Calculated properties

formula & space group & system & method & remark & result \\
\hline
TaTi3Si4 & Pmmm & - & DFT (LDA) & - & near-Fermi-level density of states (DOS, window half-width ≈ 0.4 eV) 0.586 states/eV per atom \\
Ag1 In1 Te2 & #160 & V$_{Te}$[0] defect (next to 3 Ag and 1 In), calculated in a cell of 28 atoms & DFT-PBE & - & near-Fermi-level density of states (DOS, window half-width ≈ 0.4 eV) 0.133 states/eV per atom \\
Hf1 Si8 Ti2 Zr1 & #8 & Ta$_{Ti}$ defect, 1 of 4 replaced & DFT-r2SCAN & - & near-Fermi-level density of states (DOS, window half-width ≈ 0.4 eV) 0.300 states/eV per atom \\
Hf1 Se4 Ta1 & #164 & - & optB88-vdW & - & near-Fermi-level density of states (DOS, window half-width ≈ 0.4 eV) 0.349 states/eV per atom \\
B4 Mo1 W1 & #160 & C$_{B}$ defect (site 3 of 4), 25% C doping & revPBE & - & near-Fermi-level density of states (DOS, window half-width ≈ 0.4 eV) 0.406 states/eV per atom \\
Al2 Cu1 S4 & - & Sn$_{Al}$ defect (4-fold site) in a sheet, 1 of 8 replaced & DFT-PBEsol & - & near-Fermi-level density of states (DOS, window half-width ≈ 0.4 eV) 0.369 states/eV per atom \\
Be4 Pd1 Zn1 & #216 & - & DFT-PBE & - & near-Fermi-level density of states (DOS, window half-width ≈ 0.4 eV) 0.178 states/eV per atom \\
Ni2GaAl & Fm-3m & Pb substituting for Al, 1 in 8 & DFT-PBEsol & - & near-Fermi-level density of states (DOS, window half-width ≈ 0.4 eV) 0.460 states/eV per atom \\
InGaSe2 & P4/mmm & - & DFT-PBE & - & near-Fermi-level density of states (DOS, window half-width ≈ 0.4 eV) 0.411 states/eV per atom \\
Mo1 N1 & #194 & O$_{N}$ defect, 25% O doping & DFT-r2SCAN & - & near-Fermi-level density of states (DOS, window half-width ≈ 0.4 eV) 0.543 states/eV per atom \\
S3 Se3 Sn2 Ti1 & #156 & Bi$_{Sn}$ defect (next to 3 S and 3 Se), 25% Bi doping & DFT (LDA) & - & near-Fermi-level density of states (DOS, window half-width ≈ 0.4 eV) 0.270 states/eV per atom \\
C4 Mo3 Si1 & #215 & - & DFT-PBE & - & near-Fermi-level density of states (DOS, window half-width ≈ 0.4 eV) 0.670 states/eV per atom; mixing energy relative to SiC and MoC in the F$\bar{4}$3m structure 190.3 meV/atom \\
Hf4C3 & Fmmm & - & DFT-PBE & - & near-Fermi-level density of states (DOS, window half-width ≈ 0.4 eV) 0.349 states/eV per atom \\
Ga19 Pb1 Pd4 & #83 & - & DFT (LDA) & doubtful & near-Fermi-level density of states (DOS, window half-width ≈ 0.4 eV) 0.265 states/eV per atom \\
Ga1 Mo4 S8 & #216 & - & DFT-PBE & doubtful & near-Fermi-level density of states (DOS, window half-width ≈ 0.4 eV) 0.368 states/eV per atom; spin polarisation in the vicinity of the Fermi level -23.30 % \\
N3 Nb1 Ta1 V1 & #174 & S$_{N}$ defect, 16.7% S doping & r²SCAN+rVV10 & - & near-Fermi-level density of states (DOS, window half-width ≈ 0.4 eV) 0.366 states/eV per atom \\